With r²SCAN, we obtain for an O atom (bonded to 1 Ga and 2 Zn; 3.04 Å from the defect) at an O vacancy holding one H (charge -1; as H on metal; the missing O was bonded to 4 Zn; nearest metals Zn at 1.9 Å, Zn at 2.0 Å, Zn at 2.1 Å, Zn at 2.2 Å and Zn at 3.4 Å) in amorphous Ga-Zn oxide (Ga:Zn = 1:5) (remark: such values missed their lab check; a learned potential made the glass; it may ionize in a larger cell; metals trap two of the electrons, and in HSE06 such forms are almost never as stable as charge +1) a NQCC C_Q for ¹⁷O of 5.36 MHz and an EFG asymmetry parameter η of 0.18.
With LAK on r2SCAN geometries, we obtain for an O atom (bonded to 2 Ga; 3.99 Å from the defect) at an O vacancy (charge 0; the missing O was bonded to 3 Ga; nearest metals Ga at 1.5 Å, Ga at 1.5 Å, Ga at 2.0 Å, Ga at 3.2 Å and Zn at 3.3 Å) in amorphous Ga-Zn-O with Ga:Zn = 5:1 (remark: such values missed their lab check; a learned potential made the glass) a NQCC C_Q for ¹⁷O of -5.19 MHz.